DFT results

Compound, Space group, Case, Functional, Remark, Result
NdRbTe₂, R3̄m, valence-band holes, r2SCAN + SOC, -, Seebeck coefficient at 900 K (doping 1e+18 per cm³) 576 μV/K; Seebeck coefficient at 900 K (doping 1e+19 per cm³) 382 μV/K; Seebeck coefficient at 900 K (doping 1e+20 per cm³) 200 μV/K; Seebeck coefficient at 900 K (doping 1e+21 per cm³) 81 μV/K
Cu2O, Imma, -, r2SCAN + SOC, "The undoped crystal's own electrons and holes change the coefficient by 10 μV/K or more up to 10²⁰ per cm³ at 300 K, up to 10²¹ at 600 K and up to 10²¹ at 900 K, and the second set's often at heavier doping and lower temperature too. Those values, of which some even have their sign reversed, hang on the overlap, and on giving electrons and holes the same relaxation time. r2SCAN can close a real gap. HSE06 gives these bands a gap of 0.80 eV", undoped carriers of each sign (300 K) 5.7e+18 per cm³; undoped carriers of each sign (600 K) 1.9e+19 per cm³; undoped carriers of each sign (900 K) 4.1e+19 per cm³
CrLaSbO₆, Cc, at T = 300 K, r2SCAN+U, -, lattice thermal conductivity (a) 4.9 W/(m K); lattice thermal conductivity (b) 4.7 W/(m K); lattice thermal conductivity (c) 4.0 W/(m K)
GdY3O6, C2, at 300 K, r²SCAN, -, lattice thermal conductivity 9.8 W/(m K); isotopically pure lattice thermal conductivity 9.9 W/(m K); lattice thermal conductivity in 100 nm grains 4.6 W/(m K); lattice thermal diffusivity 4.4 mm²/s; isochoric heat capacity 2.23 MJ/(m³ K); heat capacity weighted anharmonic linewidth percent of frequency 1.4
Hf₅K₄O₁₂, P3̄m1, -, r²SCAN, -, volume 14.3 Å³/atom
BiMgSr₂P, Cmc2₁, -, r2SCAN + SOC, "The undoped crystal's own electrons and holes change the coefficient by 10 μV/K or more up to 10¹⁸ per cm³ at 900 K, and the second set's often at heavier doping and lower temperature too. Those values hang on the gap, and on giving electrons and holes the same relaxation time. r2SCAN usually makes a gap too narrow. HSE06 gives these bands a gap of 0.95 eV", undoped carriers of each sign (600 K) 9.2e+15 per cm³; undoped carriers of each sign (900 K) 2.6e+17 per cm³
Mn₄Be₃Ge₃O₁₂Se, P4̄3n, -, r2SCAN+U and HSE06, -, largest longitudinal e 0.14 C/m²; largest longitudinal d 1.5 pC/N; largest shear d 2.6 pC/N; size of hydrostatic d 0.0 pC/N; largest longitudinal g 24.6 mV m/N; largest thickness coupling k2 0.2 %
lanthanum scandium oxide, P6₃/mmc, -, r²SCAN, has imaginary modes, most imaginary phonon frequency -72 cm-1; highest phonon frequency 696 cm-1
hilgardite-type Ba₂B₅O₉Cl, -, -, r²SCAN, -, switching barrier upper bound 73.1 meV/atom; polar well depth upper bound 16.8 meV/atom; ideal switching field upper bound 2686 MV/cm; non-polar reference's energy above the crystal 16.8 meV/atom
Zn₂CaF₆, P3̄1m, -, r²SCAN, without LO-TO splitting, highest zone-center phonon frequency 458 cm-1
podlesnoite (BaCa₂C₂O₆F₂), -, -, r²SCAN, -, "rms displacement at 298 K (Ba, a) 0.086 Å; rms displacement at 298 K (Ba, b) 0.094 Å; rms displacement at 298 K (Ba, c) 0.100 Å; rms displacement at 298 K (Ca, a) 0.082 Å; rms displacement at 298 K (Ca, b) 0.092 Å; rms displacement at 298 K (Ca, c) 0.083 Å"
MnSbSe₄, C2/m, at T = 300 K, r2SCAN+rVV10, -, median free path (heat carriers) 44 nm; median speed (heat carriers) 2.2 km/s; median lifetime (heat carriers) 17 ps